Computed values

formula  symmetry  case  method  calculated energy band gap [eV]  expt.
La3CSb  P63/mmc  -  HLE17  0.00  -
Mn6Co5Ga  Cmmm  (010) surface, 6.0 Å film  r²SCAN  0.00  -
TiSi  Cmcm, #63  -  HSE  0.00  TiSi (Pnma): band gap 0 eV (metallic, no gap)
CaZnAsH  R3̄m, #166  -  HSE  1.53  -
BaRh2Sn  P63/mmc  -  HSE  0.00  -
Zr₃As₂  -  film, in (001) orientation,, approximately 10 Å thick, with Ta on the outermost Zr sites  r²SCAN  0.00  -
RhNi₃Al₄ (110)  P4/mmm, #123  4.1 Å thick  HSEsol  0.00  -
LiCu2TaS4  P-42m  -  WC  1.93  -
BaCaMg₂P₂H₂  Imma, #74  -  HSE03  1.89  -
Sr₂TiPtO₆ (100)  I4/m, #87  8.2 Å thick  HISS  2.27  -
La2ZnRhO6  P21/c  (010) surface, 11.3 Å film  HSE  1.51  -
Pd₅Sn (101̄0)  R32, #155  5.5 Å thick  r²SCAN  0.00  -
Cs2TiBr5I  I4mm  (100) surface, 11.5 Å film  GGA-PBEsol  1.25  -
Sn₃AsTe₂ (001)  C2/m, #12  19.7 Å thick  HISS+SOC  0.00  -
W₃Se₅Te  Cm, #8  -  GLLB-SC  1.54  -
Sr₃SSe₂ (010)  Immm, #71  6.1 Å thick  BLYP  2.61  -
CaTiSeO6  P312  -  HSE  3.84  -
PbSnSSe  P21/m  (010) surface, 8.4 Å film  HSE12s  1.74  -
Li₂CaI₄ (010)  C2/m, #12  11.4 Å thick  HISS+SOC  4.54  -
PdNiSn2  P-3m1  -  AM05  0.00  -
BaSr2TaN3  Amm2  -  BLYP  0.95  -
CeOsSi₃  I4mm, #107  -  HSE  0.00  -
Fe (0001)  R3̄m, #166  3.9 Å thick  HSE  0.00  bulk Fe (phase not stated): band gap 0 eV (a metal, no gap)
Fe2Co5PtNi4  P-1  -  GGA-PBEsol  0.00  -